Simulation summary

Task: estimate the DFT (r2SCAN) result for Y2PSe [I4_1/amd].
Answer: orbital-resolved DOS at EF for Y 4d (eV⁻¹ per Y atom) 0.53, orbital-resolved DOS at EF for P 3p (eV⁻¹ per P atom) 0.074 and orbital-resolved DOS at EF for Se 4p (eV⁻¹ per Se atom) 0.061

Task: estimate the DFT (r2SCAN) result for NbMn4Ga [F-43m].
Answer: slope of ln(magnetic moment) vs. ln(volume) 2.24 and bulk modulus (K) 114 GPa

Q: What does DFT (r2SCAN) give for MgZr2Nb intermetallic [P4/mmm]?
A: The enthalpy of formation is 0.1 eV/atom.

Task: estimate the DFT (r2SCAN) result for SrCu4Sn [F-43m].
Answer: conduction-band effective mass 0.16 m_0

Task: estimate the r2SCAN+rVV10 result for La5ScSe6 [C2/m].
Answer: reflection dip wavelength λ_dip 400 nm and reflectance R(λ_dip) 10 %

Task: estimate the DFT (r2SCAN) result for HfBeSi [P63/mmc].
Answer: stiffness matrix element C11 328 GPa, stiffness matrix element C12 76.0 GPa, stiffness matrix element C13 79.2 GPa, stiffness matrix element C33 261 GPa and stiffness matrix element C44 143 GPa

Task: estimate the r2SCAN+U result for Zn2Fe3RhO8 (zinc iron rhodium oxide) [R-3m].
Answer: energy separation to the next valence band of the same spin 0.00 eV

Task: estimate the DFT (r2SCAN) result for ZrTi2Nb6 [C2/m].
Answer: net spin moment 0.0 μB per atom

Q: What does r2SCAN+rVV10 give for Rb3Tm2PuS6 (rubidium thulium plutonium sulfide) [C2/m] (remark: 4f levels left out)?
A: The convex hull distance ΔE_hull is 4 meV per atom, the theoretical density is 5.32 g/cm^3 and the M_tot (excl. 4f) is 5 μB per formula unit.

Q: What does DFT (r2SCAN) give for Y3Mg3IrCu2 intermetallic [P-62m]?
A: The unscreened free-carrier plasma energy ħω_p is 3.50 eV, the unscreened plasma energy (minimum over polarisation directions) is 2.82 eV, the ħω of the lowest plasmon is 11.55 eV, the plasmonic FOM (−Re ε/Im ε) at 633 nm is 0.60, the solar energy absorption of an opaque layer is 37 % and the visible light transmission (VLT) through a 10 nm film is 37 %.

Task: estimate the DFT (r2SCAN) result for K2Ba(NO2)4 [C2/m].
Answer: ΔE(VB1–VB2) 0.00 eV

Task: estimate the hybrid DFT (HSE06) result for infinite-layer barium cuprate.
Answer: calculated band gap 1.7 eV

Q: What does DFT (r2SCAN) give for LaPt2Ge2 (lanthanum platinum germanide) [P2_1/c]?
A: The shear elastic modulus is 50.5 GPa, the elastic modulus (E) is 135 GPa, the Poisson ratio is 0.33, the theoretical density is 11.5 g/cm^3, the bulk modulus (K) is 136 GPa and the elastic anisotropy (universal index) is 0.24.

Task: estimate the DFT (r2SCAN) result for Ba2Al7Ge (barium aluminum germanide) [P-4m2].
Answer: mean Bader charge on barium atoms 1.18 e, mean Bader charge on aluminum atoms -0.14 e and mean Bader charge on germanium atoms -1.40 e

Q: What does hybrid DFT (HSE06) give for LiNiPaS3 [P21/m]?
A: The calculated minimum direct band gap is 0.77 eV, the calculated band gap with SOC is 0.59 eV and the calculated minimum direct band gap with spin-orbit coupling is 0.72 eV.

Q: What does r2SCAN+rVV10 give for Rb3La2CeS6 [C2/m]?
A: The DOS effective mass md* of the conduction band is 1.4 m_0, the NC (300 K) is 4e+19 cm⁻³, the spacing of the two lowest conduction bands in the spin channel of the CBM is 0.06 eV, the separation between the spin-up and spin-down conduction band minima is 0.05 eV, the density of states effective mass of holes is 19 m_0 and the VB effective density of states at 300 K is 2.1e+21 cm⁻³.

Task: estimate the DFT (r2SCAN) result for RhAu2Zn5 [I4/mmm].
Answer: real relative permittivity (n² − k²) at 633 nm -8.7 and imaginary part of the dielectric function at 633 nm 15

Task: estimate the DFT (r2SCAN) result for Ti4ZnN2 (titanium zinc nitride) [Cmcm].
Answer: bulk elastic modulus 193 GPa

Task: estimate the DFT (r2SCAN) result for PrNi2Sn2 intermetallic [I4/mmm].
Answer: unscreened free-carrier plasma energy ħω_p 4.77 eV, unscreened plasma energy (minimum over polarisation directions) 4.42 eV, ħω of the lowest plasmon 12.85 eV, solar energy absorption of an opaque layer 48 %, visible light transmission (VLT) through a 10 nm film 37 % and width of the hyperbolic region 0.00 eV

Task: estimate the DFT (r2SCAN) result for half-Heusler ZrNiBi (remark: metallic, and in good metals electrons carry most of the heat).
Answer: electronic thermal conductivity κe at 300 K estimated using the Wiedemann-Franz law 14 W/(m·K), bulk modulus divided by modulus of rigidity 2.63, P-wave velocity VP 4.20 km/s, transverse speed of sound 2.11 km/s, mean sound velocity vm 2.37 km/s, Debye temperature 259 K and lower limit of lattice thermal conductivity 0.63 W/(m·K)

Task: estimate the DFT (r2SCAN) result for K2RhTe3O12 [R-3m].
Answer: DOS effective mass md* of the conduction band 8.1 m_0, NC (300 K) 5.8e+20 cm⁻³, spacing of the two lowest conduction bands in the spin channel of the CBM 1.42 eV, effective hole mass 2.7 m_0, density of states effective mass of holes 3.5 m_0 and VB effective density of states at 300 K 1.6e+20 cm⁻³

Task: estimate the DFT (r2SCAN) result for CuMgAs2O7 [P2_1/c].
Answer: net spin moment 0.0 μB per atom

Task: estimate the r2SCAN+rVV10 result for C4H4Br2CuN8O6 [P2_1/c].
Answer: convex hull distance ΔE_hull 840 meV per atom, cohesive energy Ec 3.95 eV/atom and theoretical density 2.80 g/cm^3

Task: estimate the DFT (r2SCAN) result for silver(I) hexafluoroarsenate (AgAsF6) [R-3].
Answer: shear elastic modulus 6.5 GPa, elastic modulus (E) 17.2 GPa, Poisson ratio 0.33, theoretical density 4.40 g/cm^3, bulk modulus (K) 16.5 GPa and elastic anisotropy (universal index) 11

Task: estimate the r2SCAN shifted to the HSE06 gap result for Ca2Nb2O7 [P21].
Answer: index of refraction at 589 nm for light polarized perpendicular to the ab-plane 2.12, refractive index na at 589 nm 2.13 and refractive index along the b axis at 589 nm 2.18
In the lab, Ca2Nb2O7 (P21) shows a refractive index of 2.16 (single crystal, middle principal value).

Q: What does DFT (r2SCAN) give for LiYSeS [R3m]?
A: The calculated band gap is 2.2 eV.

Q: What does r2SCAN+rVV10 shifted to the HSE06 gap give for magnesium diiodide (MgI2) [R-3m]?
A: The static index of refraction (electronic only) is 2.05, the high-frequency dielectric constant is 4.19, the RI at 589 nm is 2.11, the birefringence in the long-wavelength limit is 0.036, the 589 nm birefringence is 0.042 and the Abbe value is 25.

Q: What does DFT (r2SCAN) give for Ba3Mg3Ag8 [Immm]?
A: The number of electrons in occupied 5p states per Ba atom is 6.0, the occupied Ba 5p band center relative to the Fermi level is -13.97 eV, the number of electrons in occupied 4d states per Ag atom is 9.9 and the occupied Ag 4d band center relative to the Fermi level is -4.94 eV.

Task: estimate the DFT (r2SCAN) result for SrLaPd2 [Amm2].
Answer: magnitude of the La quadrupole coupling constant 15.9 MHz and max. NQR freq. (La) 3.41 MHz

Q: What does r2SCAN+rVV10 give for La4ScS7 (lanthanum scandium sulfide) [Cm]?
A: The mean Bader atomic volume of lanthanum is 21.2 Å3, the mean Bader atomic volume of scandium is 10.9 Å3 and the mean Bader atomic volume of sulfur is 29.0 Å3.

Q: What does DFT (r2SCAN) give for Hf2CN [R-3m]?
A: The reflection dip wavelength λ_dip is 470 nm and the reflectance R(λ_dip) is 16 %.

Q: What does DFT (r2SCAN) give for Sc2Co5SnB2 (scandium cobalt tin boride) [P4/mbm]?
A: The abs(m_spin) on Co (SOC) is 0.56 μ_B and the total spin mag. moment incl. SO coupling is 0.64 μB per formula unit.